First-principles data

formula; space group; system; method; remark; result
orthorhombic SrSbO2Cl; Cmcm; -; G₀W₀@r2SCAN; -; "hole complexity factor (G0W0) 3.7; minimum directional hole effective mass (G₀W₀) 1.11 m_0; assured Nv*K* for holes from single-shot GW 3.7; assured m*_DOS,h (G₀W₀) 6.09 m_0"
HgZnSn2Sb4; I-4; -; r2SCAN+rVV10, with independent particles; -; "film extinction coefficient at 193 nm 2.05; 193 nm refractive index (RI) of the film 0.85"
hexagonal barium vanadium oxide Ba5V3O13; P63/m; -; DFT-r2SCAN; -; "ρ_calc 4.62 g cm⁻³; energy relative to competing phases 46 meV atom⁻¹; atomisation energy per atom 5.94 eV atom⁻¹"
cubic intermetallic Fe2MoAl; Fm-3m; -; DFT-r2SCAN; -; "ρ_calc 7.51 g cm⁻³; energy relative to competing phases 99 meV atom⁻¹; atomisation energy per atom 4.75 eV atom⁻¹; D(EF) 0.54 per eV per atom"
hexagonal gadolinium nickel telluride Gd6NiTe2; P-62m; temperature: 300; Boltzmann equation in PET-OMat, on a structure that the potential relaxed and DFT didn't; -; "mean ratio of phonon linewidth to phonon frequency at 300 K from the Boltzmann equation with MLIP force constants 1.64 %; relative weight of the Wigner coherence term in κ_lat at 300 K (BTE with an ML interatomic potential) 6.75 %; MLIP-BTE ratio of four-phonon to total scattering for heat-conducting modes at T = 300 K 6.9 %; thermal-conductivity-weighted median phonon mean free path at 300 K from the BTE with a machine-learning interatomic potential 13.8 nm"
Cu2MgIn2S5; C2221; (111) surface; DFT-r2SCAN; may be polar; γ_surf 0.62 J m⁻²
monoclinic magnesium aluminum oxide Mg3Al14O24; Cm; -; AMSET (on r2SCAN's bands); -; "μn (photodiode) 241.0 cm²/Vs; photodiode hole mobility μh 3.9 cm²/Vs"
orthorhombic intermetallic Mg3Ga3Al; Imm2; -; DFT-r2SCAN; -; net magnetic moment μ 0.00 μB per atom
Fe13Pb2; P-1; (1-21) surface; DFT-r2SCAN; -; γ_surf 1.54 J m⁻²
(011) orthorhombic niobium rhodium antimonide NbRhSb surface; Pnma; -; DFT-r2SCAN; -; γ_surf 1.23 J m⁻²
tetragonal calcium cobalt oxide CaCo2O4; I41/a; -; r2SCAN+U+rVV10; -; bulk modulus B 134 GPa
orthorhombic zirconium tin fluoride ZrSnF6; Cmme; -; DFT-HSE06; -; calculated bandgap 5.34 eV
monoclinic silver manganese oxide AgMnO2; C2/m; -; r2SCAN+U; -; "max. atomic moment 3.35 Bohr magnetons; saturation magnetic polarisation Js 0.00 T; magnetic energy difference ΔE = E_other − EFM (lowest-energy other order) -31 meV per magnetic atom"
hexagonal barium copper germanide BaCuGe; P-6m2; -; DFT-r2SCAN; -; "ρ_calc 5.83 g cm⁻³; energy relative to competing phases 67 meV atom⁻¹; atomisation energy per atom 3.68 eV atom⁻¹; D(EF) 0.70 per eV per atom"
PbHg2O4; C2/m; -; DFT-HSE06; -; volume per atom 15.7 Å³/atom
trigonal Ca2(CN2)F2; P-3m1; -; DFT-HSE06; -; calculated bandgap 5.40 eV